Simulation summary

At the DD-PBE0 on HSE06 geometries level, the Al–Cu complex (Al_Si–Cu_i) in α-quartz SiO2 (charge -1, spin 1/2, about C2 symmetry, nucleus: Cu with 2 O at 2.07 Å and 1 Si at 2.30 Å, part of the defect and with the most spin) (remark: not checked against measurements; this charge is never the stable one) shows an e²Qq/h for ⁶³Cu of -36.4 MHz. At the DFT-HSE06 level, Cu on Ti's site in rutile TiO2 (space group P42/mnm) (charge 0, spin 3/2, about C1 symmetry, nucleus: Cu with 6 O at 1.96 to 1.99 Å, part of the defect and with the most spin) (remark: not checked against measurements; a lower, rearranged state exists) shows an e²Qq/h for ⁶³Cu of -13.2 MHz and an asymmetry parameter η of 0.47. At the DD-PBE0 on HSE06 geometries level, Cu in an interstitial position (Cu_i) in baddeleyite-type HfO2 (charge 0, spin 1/2, about C1 symmetry, nucleus: Cu with 4 O at 1.95 to 2.37 Å and 4 Hf at 2.57 to 2.74 Å, part of the defect and with the most spin) (remark: not checked against measurements; this charge is never the stable one) shows an e²Qq/h for ⁶³Cu of -42.5 MHz. At the r²SCAN on HSE06 geometries level, Cu on C's site in C (space group Fd-3m) (charge -1, spin 1, about C2v symmetry, nucleus: Cu with 8 C at 1.76 to 2.49 Å, part of the defect and with the most spin) (remark: not checked against measurements) shows an e²Qq/h for ⁶³Cu of 107 MHz. According to DFT-HSE06, Cu on Zn's site next to a vacancy of Zn in wurtzite ZnO (space group P63mc) (charge +1, spin 2, about C1 symmetry, nucleus: Cu with 4 O at 1.82 to 1.94 Å, part of the defect and with the most spin) (remark: not checked against measurements; the ground state is unsure; sensitive to the k-mesh; rough, as it's sensitive to the k-mesh) has an e²Qq/h for ⁶³Cu of 63.7 MHz and an asymmetry parameter η of 0.72. According to PBEsol on HSE06 geometries, the Zn–Cu complex (Zn_Si–Cu_i) in diamond cubic Si (charge 0, spin 1/2, about Cs symmetry, nucleus: Cu with 1 Zn at 2.32 Å and 7 Si at 2.52 to 2.89 Å, part of the defect, 2.53 Å from the atom with the most spin) (remark: not checked against measurements; the sign means little, as η is near 1) has an e²Qq/h for ⁶³Cu of -5.89 MHz.